DFT results

r²SCAN predicts that Cu2Sc2STe3 (C2) (+1.5% biaxial strain in the (100) plane, other dimensions held) has a ⟨d$_{NN}$⟩ of 2.473 angstrom, a shortest S nearest-neighbour distance of 2.266 angstrom and a longest S bond length in the first coordination shell of 2.444 angstrom.
HSE06 gives Na2H2ClF3 (Pm) (+4.5% biaxial strain in the (001) plane, other dimensions held) a ⟨d$_{NN}$⟩ of 1.478 angstrom, a shortest Na nearest-neighbour distance of 2.254 angstrom and a longest Na bond length in the first coordination shell of 2.980 angstrom.